* NbRuMo2 in P4/mmm: PBEsol θD from elastic constants 402.0 K